Calculated properties

- C adatom on Mo(111): rev-vdW-DF2 d(C_ads–Mo_surf), shortest 2.08 Å